First-principles data

We ran an optimally tuned hybrid with spin-orbit coupling on rhombohedral TlLuTe₂ (space group #166) and found that its calculated energy band gap is 0.97 eV. When trigonal MgBe₂As₂ (space group #164) is calculated with QSGW, the calculated energy band gap is 1.65 eV. We ran HSE06 on monoclinic PbGe₃Se₄ (space group #6) and found that its calculated energy band gap is 1.16 eV. We ran HSE06 on monoclinic Bi₂O₂(SO₄) (space group #15) and found that its calculated energy band gap is 4.03 eV. We ran HSEsol on monoclinic Cs₁₆LiCu₁₅Se₁₆ (space group #12) and found that its calculated energy band gap is 2.46 eV. When rhombohedral ZnAlAsSe (space group #160) is calculated with evGW0, the calculated energy band gap is 2.82 eV. We ran G0W0 with spin-orbit coupling on PbTi2O5 (space group Pmmn) and found that its calculated energy band gap is 4.37 eV. We ran HSE06 on trigonal AlGeP (space group #156) and found that its calculated energy band gap is 1.27 eV. We ran HSE06 on rhombohedral Mg₂MnWO₆ (space group #146) and found that its calculated energy band gap is 3.00 eV. When Zn35NbO36 (space group Cm) is calculated with HSE06, the calculated energy band gap is 0.00 eV. We ran PBEsol on NiAs-type NiBi and found that its calculated energy band gap is 0.00 eV. As measured, NiBi (P63/mmc) has a band gap of 0 eV (B8_1, a metal, no gap). When monoclinic Zn₁₂Ti₂₃SiO₆₀ (space group #8) (no spin) is calculated with r²SCAN, the calculated energy band gap is 2.95 eV. We ran r²SCAN on cubic CsVN₂ (space group #227) and found that its calculated energy band gap is 0.77 eV. We ran HSE06 on monoclinic SnHPO₄ (space group #14) and found that its calculated energy band gap is 4.45 eV. We ran HSE06 on rhombohedral Ga₃O₃N (space group #166) and found that its calculated energy band gap is 3.42 eV. We ran HSE06 on monoclinic SrScF₅ (space group #15) and found that its calculated energy band gap is 8.35 eV. When triclinic CuTe₇Se₈O₃₂ (space group #1) is calculated with HSE06, the calculated energy band gap is 3.72 eV. We ran HSE06 on tetragonal PbLa₂S₄ (space group #122) and found that its calculated energy band gap is 2.80 eV. We ran HSE06+D3 on trigonal CuPtSbS₂ (space group #156) and found that its calculated energy band gap is 0.34 eV. We ran r²SCAN+rVV10 on LiBa8Ag7Te8F8 (space group I-4m2) and found that its calculated energy band gap is 2.20 eV. We ran G0W0 with spin-orbit coupling on rhombohedral MgSn(BO₃)₂ (space group #148) and found that its calculated energy band gap is 7.03 eV. When hexagonal Sc₃Mo₂Ge₃ (space group #193) is calculated with r²SCAN, the calculated energy band gap is 0.00 eV. When monoclinic ordered SiTe₀.₀₆₂₅S₁.₉₃₇₅ (space group #5) is calculated with B3LYP, the calculated energy band gap is 3.94 eV. We ran r²SCAN on tetragonal CaCdSi₂P₄ (space group #82) and found that its calculated energy band gap is 1.20 eV.